First-principles data

Q: What does EAM (force field) give for AlMo in Fd-3m, no. 227?
A: The volume is 17.1 Å³ per atom.

Q: What does r2SCAN give for a (001)-oriented CoPd2 surface in I4/mmm, no. 139 (16.6 Å film)?
A: The mean distance to the nearest neighbour is 2.610 Å, the distance between the film's outermost nuclei is 14.85 Å and the shortest distance between two atoms is 2.591 Å.

Task: estimate the PBEsol result for Au_Pd in PPdRu in F-43m, no. 216 (1 in 8).
Answer: substitution energy 1.32 eV

Q: What does PBEsol give for a (101)-oriented RhRuZr4 surface in P4/mmm, no. 123 (9.4 Å film)?
A: The density of states within about 0.2 eV of the Fermi level is 0.841 states/eV per atom.

Task: estimate the LDA result for Ir2Pt2Cu3 in P-1.
Answer: density of states within about 0.4 eV of the Fermi level 0.903 states/eV per atom

Q: What does r2SCAN give for Al substituting for In in Sc3Pd2In3 in P-62m (1 in 9)?
A: The lattice constant a is 7.416 Å, the lattice constant c is 3.375 Å, the mean distance from the doped site to its 12 nearest neighbours is 3.078 Å and the change in volume per atom is -0.996 %.

Q: What does LDA give for the (010) surface of CaLaCuTe3 in P21/m (6.4 Å film) (remark: doubtful: it includes the strain energy of another functional's geometry)?
A: The surface energy is 0.76 J/m².

Task: estimate the PET-OMAD-S (machine-learned potential) result for the (11-20) surface of SnGe4SSe4 in R3m (7.9 Å film).
Answer: surface energy 0.30 J/m²

Task: estimate the PBEsol result for Sr_Ca (20-fold site) in Au7Ca3Pd2 in C2/m, no. 12 (1 in 9).
Answer: density of states within about 0.4 eV of the Fermi level 0.377 states/eV per atom

Q: What does r²SCAN+rVV10 give for a neutral S interstitial in Hg3Zn5SSe7 in Pm (32-atom cell, from the pure elements)?
A: The formation energy is 1.42 eV.

Q: What does MACE-MPA-0 (machine-learned potential) give for Cu_Ge^0 in CuGeRh2 in Fm-3m, no. 225 (32-atom cell, from the pure elements)?
A: The formation energy is 1.58 eV.

Q: What does r²SCAN+SOC give for the (100) surface of La3Cu in Pnma (10.5 Å film)?
A: The theoretical band gap is 0.00 eV.